Formula & Symmetry & Theory & Remark & Result \\
\hline
monoclinic Ba$_3$ScP$_3$ (barium scandium phosphide) & P2$_1$/c, No. 14 & r2SCAN+rVV10 & - & elastic constant (C44) 19.6 GPa; elastic constant (C55) 11.9 GPa; elastic constant (C66) 14.1 GPa; elastic constant (C15) -8.4 GPa; elastic constant (C25) -0.4 GPa; elastic constant (C35) 1.5 GPa \\
rhombohedral intermetallic Ni$_2$PdSn$_4$ & R$\bar{3}$m, No. 166 & r²SCAN & metallic, and in good metals electrons carry most of the heat & bulk over shear modulus 2.23; longitudinal sound speed 4.51 km/s; transverse sound speed 2.39 km/s; mean sound speed 2.67 km/s; Debye temperature 298 K; minimum lattice thermal conductivity 0.72 W/(m K) \\
monoclinic Rb$_2$MnZr$_2$Se$_6$ (rubidium manganese zirconium selenide) & C2/m, No. 12 & r2SCAN+rVV10 & - & magnetic moment 0.00 μB/atom \\
rhombohedral intermetallic AgZn$_8$Ga$_6$ & R$\bar{3}$, No. 148 & r²SCAN & - & resistivity times mean free path along worst axis 13.0 ×10⁻¹⁶ Ω m² \\
C14H12BrF3O2 & P21 & r2SCAN+rVV10 & - & energy above hull 236 meV/atom; cohesive energy 4.91 eV/atom; density 1.75 g/cm³ \\
TiCoIn & Cmcm & r²SCAN & - & states at the Fermi level per eV per atom of its element (Ti 3d) 0.40; states at the Fermi level per eV per atom of its element (Co 3d) 0.26; states at the Fermi level per eV per atom of its element (In 5s) 0.058; states at the Fermi level per eV per atom of its element (In 5p) 0.26 \\
triclinic Ti$_2$VO$_3$(PO$_4$) & P1, No. 1 & r2SCAN+U & - & largest spin moment within a sphere 2.16 μB \\
triclinic intermetallic Zn$_6$Ga$_2$Al & P$\bar{1}$, No. 2 & r²SCAN & - & formation energy 0.06 eV/atom \\
AgSi2BO6 & C2/c & r²SCAN & - & electron mass (at 5° from the normal to the ab plane) 0.51 m_e; electron mass (along b) 0.67 m_e; electron mass (at 5° from a) 0.72 m_e \\
tetragonal Ca$_2$Pd$_4$Ge$_3$Sb & P$\bar{4}$m2, No. 115 & r²SCAN & - & nearest neighbours (Pd–Ge) 2.45 Å; nearest neighbours (Pd–Sb) 2.65 Å; nearest neighbours (Ca–Pd) 3.31 Å \\
alpha-cerium trialuminide & P6$_3$/mmc, No. 194 & r²SCAN & - & resistivity times mean free path along worst axis 31.0 ×10⁻¹⁶ Ω m² \\
tetragonal Y$_5$Ga$_2$B$_8$ (yttrium gallium boride) & P4/mbm, No. 127 & r²SCAN & - & states at the Fermi level 0.41 per eV per atom \\
hexagonal intermetallic La$_2$Pt$_3$Sn & P6$_3$/mmc, No. 194 & r²SCAN & - & electrons per atom (filled shells, Sn 5s) 1.4; band centre from the Fermi level (filled shells, Sn 5s) -7.70 eV; electrons per atom (filled shells, Sn 5p) 2.8; band centre from the Fermi level (filled shells, Sn 5p) -2.50 eV \\
tetragonal intermetallic V$_{15}$WFe$_4$ & P4/mmm, No. 123 & r²SCAN & - & nearest neighbours (V–Fe) 2.55 Å; nearest neighbours (V–V) 2.55 Å; nearest neighbours (V–W) 2.60 Å \\
monoclinic Cs$_3$NpSb$_2$Te$_6$ & C2/m, No. 12 & r2SCAN+rVV10 & - & largest spin moment within a sphere 3.84 μB \\
La2MoN3 & Immm & r²SCAN & - & formation energy -1.27 eV/atom \\
tetragonal intermetallic Sr$_2$Ag$_3$In$_4$Sn & P$\bar{4}$m2, No. 115 & r²SCAN & - & absorption of a small sphere in water (400 to 700 nm) 18 μm²/μm³; absorption of a small sphere in water (700 to 1350 nm) 6.9 μm²/μm³ \\
ErRu2P2 & I4/mmm & r²SCAN & - & resistivity times mean free path along worst axis 19.7 ×10⁻¹⁶ Ω m² \\
orthorhombic intermetallic CaIr$_5$Zn$_7$ & Imm2, No. 44 & r²SCAN & - & permittivity at 633 nm (ε1) -2.8; permittivity at 633 nm (ε2) 20 \\
monoclinic C$_{22}$H$_{12}$S$_4$ & C2/c, No. 15 & r2SCAN+rVV10 shifted to the HSE06 gap & - & refractive index at long wavelengths 2.24; electronic permittivity 5.02; refractive index at 589 nm 3.13; birefringence at long wavelengths 1.033; birefringence at 589 nm 2.736; onset of direct absorption at 1 per μm 2.18 eV \\
rhombohedral K$_3$Tm$_3$ZrS$_8$ (potassium thulium zirconium sulfide) & R$\bar{3}$m, No. 166 & r2SCAN+rVV10 & - & mean Bader charge (K) 0.82 e; mean Bader charge (Tm) 1.98 e; mean Bader charge (Zr) 2.24 e; mean Bader charge (S) -1.33 e \\
monoclinic GeV$_2$S$_4$ & C2/m, No. 12 & r²SCAN & - & magnetic moment 0.00 μB/atom \\
rhombohedral intermetallic Sc$_3$Ni$_8$Zn & R3m, No. 160 & r²SCAN & metallic, and in good metals electrons carry most of the heat & bulk over shear modulus 2.39; longitudinal sound speed 5.90 km/s; transverse sound speed 3.06 km/s; mean sound speed 3.42 km/s; Debye temperature 434 K; minimum lattice thermal conductivity 1.2 W/(m K) \\
monoclinic C$_8$H$_{10}$FN$_3$O$_5$ & P2$_1$, No. 4 & r2SCAN+rVV10 & - & distance to the next valence band 0.00 eV \\
SrIr3Si7 & R-3c & r²SCAN & - & elastic constant (C11) 309 GPa; elastic constant (C12) 107 GPa; elastic constant (C13) 95.2 GPa; elastic constant (C33) 322 GPa; elastic constant (C44) 99.7 GPa; elastic constant (C14) -7.8 GPa \\
orthorhombic intermetallic Ti$_2$Pd$_3$Al & Cmmm, No. 65 & r²SCAN & - & quadrupole coupling size (Al) 2.74 MHz; highest NQR line (Al) 0.813 MHz \\
tetragonal Rb$_4$RuO$_4$ (rubidium ruthenium oxide) & I4/m, No. 87 & r²SCAN & - & nearest neighbours (Ru–O) 1.90 Å; nearest neighbours (Rb–O) 2.69 Å \\
monoclinic ZrH$_2$I$_2$Br$_2$ & C2/m, No. 12 & HSE & - & computed band gap 1.95 eV \\
LaPrO2Br2 & P4mm & r2SCAN+rVV10 & - & volume 20.9 Å³/atom \\
orthorhombic Sr$_2$ZnInO$_5$ (strontium zinc indium oxide) & Cmc2$_1$, No. 36 & r²SCAN & - & mean Bader charge (Sr) 1.59 e; mean Bader charge (Zn) 1.27 e; mean Bader charge (In) 1.87 e; mean Bader charge (O) -1.26 e \\
Ca4Rh4Si3 & C2/c & r²SCAN & - & mean Bader basin volume (Ca) 13.5 Å³; mean Bader basin volume (Rh) 25.2 Å³; mean Bader basin volume (Si) 18.7 Å³ \\
monoclinic Ba$_3$In$_2$P$_4$ (barium indium phosphide) & C2/c, No. 15 & r2SCAN+rVV10 & - & elastic constant (C46) 2.8 GPa \\